At the optB88-vdW//rev-vdW-DF2 level, the reaction Ru(dmbd)(CO)3* → Ru(CO)3* + dmbd* on Ru(0001) (dmbd: 2,3-dimethylbutadiene) (remark: this method puts whole depositions too far uphill; a ligand is bound by another atom than usual) shows a ΔE_r (each adsorbed species calculated separately) of -0.34 eV.
At the optB88-vdW//rev-vdW-DF2 level, the reaction Al(CH3)3* + MoOCl4* → Al(CH3)3Cl* + MoOCl3* on Mo(110) (remark: this method puts whole depositions too far uphill; a pose with a barely broken bond is lower) shows a ΔE_r (each adsorbed species calculated separately) of -0.03 eV.
According to ωB97M-V//r2SCAN+rVV10, the reaction Hf(NMe2)4 → HfC4H12N2* + C2H6N* + C2H6N* (Hf(NMe2)4 = tetrakis(dimethylamido)hafnium) at a full inhibitor layer of butanethiol (bound by BuSH → C4H9S* + H*; 0.7 per nm²) on dried amorphous SiO2, with strained, exposed Si and 1.4 free OH per nm² (1.45 nm² cell) (remark: not checked against measurements; one patch of a glass that a learned potential made; the slab has a lower form) has a ΔE_rxn (separated reactants → adsorbed products) of -2.28 eV.